crystal  symmetry  method  result
C6H7IN2S  P-1, no. 2  r2SCAN+SOC  SOC-induced valence-band spin splitting 0.00 meV; coefficient α of the SOC-induced valence-band spin splitting 0.00 eV Å; conduction-band spin splitting 0.00 meV; spin-splitting coefficient α for conduction electrons 0.00 eV Å
BiGaO3  Pnma, no. 62  r2SCAN+SOC  SOC-induced valence-band spin splitting 0.00 meV; coefficient α of the SOC-induced valence-band spin splitting 0.00 eV Å; conduction-band spin splitting 0.00 meV; spin-splitting coefficient α for conduction electrons 0.00 eV Å
Sr3GeS4  Pmn21, no. 31  r2SCAN+SOC  SOC-induced valence-band spin splitting 0.00 meV; conduction-band spin splitting 0.00 meV; spin-splitting coefficient α for conduction electrons 0.07 eV Å
GeN2I2  C2/m  r2SCAN+SOC  SOC-induced valence-band spin splitting 0.00 meV; coefficient α of the SOC-induced valence-band spin splitting 0.00 eV Å; conduction-band spin splitting 0.00 meV; spin-splitting coefficient α for conduction electrons 0.00 eV Å
C12H10O4  P-1, no. 2  r2SCAN+SOC  SOC-induced valence-band spin splitting 0.00 meV; coefficient α of the SOC-induced valence-band spin splitting 0.00 eV Å; conduction-band spin splitting 0.00 meV; spin-splitting coefficient α for conduction electrons 0.00 eV Å
BaAu2SiSeS3  P1, no. 1  r2SCAN+SOC  SOC-induced valence-band spin splitting 17 meV; coefficient α of the SOC-induced valence-band spin splitting 0.30 eV Å; conduction-band spin splitting 7 meV; spin-splitting coefficient α for conduction electrons 0.21 eV Å
KCaTaS4  P21/m, no. 11  r2SCAN+SOC  SOC-induced valence-band spin splitting 0.00 meV; coefficient α of the SOC-induced valence-band spin splitting 0.00 eV Å; conduction-band spin splitting 0.00 meV; spin-splitting coefficient α for conduction electrons 0.00 eV Å
SrLa2F8  Cm, no. 8  r2SCAN+SOC  SOC-induced valence-band spin splitting 5 meV; conduction-band spin splitting 3 meV
CaSb2F12  C2  r2SCAN+SOC  SOC-induced valence-band spin splitting 0.00 meV; conduction-band spin splitting 0.00 meV
Cs2SnIBrCl2  I4mm  r2SCAN+SOC  SOC-induced valence-band spin splitting 0.00 meV; coefficient α of the SOC-induced valence-band spin splitting 0.06 eV Å; conduction-band spin splitting 0.00 meV
InGa2Cl7  Pna21  r2SCAN+SOC  SOC-induced valence-band spin splitting 0.00 meV; conduction-band spin splitting 25 meV
BaRe2O8  P-3m1  r2SCAN+SOC  SOC-induced valence-band spin splitting 0.00 meV; coefficient α of the SOC-induced valence-band spin splitting 0.00 eV Å; conduction-band spin splitting 0.00 meV; spin-splitting coefficient α for conduction electrons 0.00 eV Å
KBS3  P21/c, no. 14  r2SCAN+SOC  SOC-induced valence-band spin splitting 0.00 meV; coefficient α of the SOC-induced valence-band spin splitting 0.00 eV Å; conduction-band spin splitting 0.00 meV; spin-splitting coefficient α for conduction electrons 0.00 eV Å
Na2ThGeS4  P2/m, no. 10  r2SCAN+SOC  SOC-induced valence-band spin splitting 0.00 meV; coefficient α of the SOC-induced valence-band spin splitting 0.00 eV Å; conduction-band spin splitting 0.00 meV; spin-splitting coefficient α for conduction electrons 0.00 eV Å
Li2ThGeSe4  P2/m  r2SCAN+SOC  SOC-induced valence-band spin splitting 0.00 meV; coefficient α of the SOC-induced valence-band spin splitting 0.00 eV Å; conduction-band spin splitting 0.00 meV; spin-splitting coefficient α for conduction electrons 0.00 eV Å
C4H14I6N2Pb  P21/c  r2SCAN+SOC  SOC-induced valence-band spin splitting 0.00 meV; coefficient α of the SOC-induced valence-band spin splitting 0.00 eV Å; conduction-band spin splitting 0.00 meV; spin-splitting coefficient α for conduction electrons 0.00 eV Å
ZnAl4O7  C2/c  r2SCAN+SOC  SOC-induced valence-band spin splitting 0.00 meV; coefficient α of the SOC-induced valence-band spin splitting 0.00 eV Å; conduction-band spin splitting 0.00 meV; spin-splitting coefficient α for conduction electrons 0.00 eV Å
Tl2TiW3O12  C2, no. 5  r2SCAN+SOC  SOC-induced valence-band spin splitting 2 meV; conduction-band spin splitting 140 meV
C16H17NO5S  P-1  r2SCAN+SOC  SOC-induced valence-band spin splitting 0.00 meV; coefficient α of the SOC-induced valence-band spin splitting 0.00 eV Å; conduction-band spin splitting 0.00 meV; spin-splitting coefficient α for conduction electrons 0.00 eV Å
C6H7BrO3  P212121, no. 19  r2SCAN+SOC  SOC-induced valence-band spin splitting 0.00 meV; conduction-band spin splitting 0.00 meV
Rb3AuSe2  R-3c  r2SCAN+SOC  SOC-induced valence-band spin splitting 0.00 meV; coefficient α of the SOC-induced valence-band spin splitting 0.00 eV Å; conduction-band spin splitting 0.00 meV; spin-splitting coefficient α for conduction electrons 0.00 eV Å
KNaCd3O4  Cm, no. 8  r2SCAN+SOC  SOC-induced valence-band spin splitting 0.00 meV; coefficient α of the SOC-induced valence-band spin splitting 0.08 eV Å; conduction-band spin splitting 0.00 meV
Ca4Te2SeS  P2/m, no. 10  r2SCAN+SOC  SOC-induced valence-band spin splitting 0.00 meV; coefficient α of the SOC-induced valence-band spin splitting 0.00 eV Å; conduction-band spin splitting 0.00 meV; spin-splitting coefficient α for conduction electrons 0.00 eV Å
Sr2CaSnH2  Cmcm, no. 63  r2SCAN+SOC  SOC-induced valence-band spin splitting 0.00 meV; coefficient α of the SOC-induced valence-band spin splitting 0.00 eV Å; conduction-band spin splitting 0.00 meV; spin-splitting coefficient α for conduction electrons 0.00 eV Å
C4H8N10O2  P-1  r2SCAN+SOC  SOC-induced valence-band spin splitting 0.00 meV; coefficient α of the SOC-induced valence-band spin splitting 0.00 eV Å; conduction-band spin splitting 0.00 meV; spin-splitting coefficient α for conduction electrons 0.00 eV Å
Mg2TeS  P3m1  r2SCAN+SOC  SOC-induced valence-band spin splitting 0.00 meV; conduction-band spin splitting 0.00 meV
KBi(SO4)2  R32, no. 155  r2SCAN+SOC  SOC-induced valence-band spin splitting 5 meV; conduction-band spin splitting 14 meV; spin-splitting coefficient α for conduction electrons 0.09 eV Å
Bi2MoO6  Pbca, no. 61  r2SCAN+SOC  SOC-induced valence-band spin splitting 0.00 meV; coefficient α of the SOC-induced valence-band spin splitting 0.00 eV Å; conduction-band spin splitting 0.00 meV; spin-splitting coefficient α for conduction electrons 0.00 eV Å
Na5PS4F2  Amm2  r2SCAN+SOC  SOC-induced valence-band spin splitting 0.00 meV; conduction-band spin splitting 0.00 meV
BaGeOF4  Pbcm, no. 57  r2SCAN+SOC  SOC-induced valence-band spin splitting 0.00 meV; coefficient α of the SOC-induced valence-band spin splitting 0.00 eV Å; conduction-band spin splitting 0.00 meV; spin-splitting coefficient α for conduction electrons 0.00 eV Å
(NH4)2SnF6  P-3m1  r2SCAN+SOC  SOC-induced valence-band spin splitting 0.00 meV; coefficient α of the SOC-induced valence-band spin splitting 0.00 eV Å; conduction-band spin splitting 0.00 meV; spin-splitting coefficient α for conduction electrons 0.00 eV Å
K3SiF7  P4/mbm, no. 127  r2SCAN+SOC  SOC-induced valence-band spin splitting 0.00 meV; coefficient α of the SOC-induced valence-band spin splitting 0.00 eV Å; conduction-band spin splitting 0.00 meV; spin-splitting coefficient α for conduction electrons 0.00 eV Å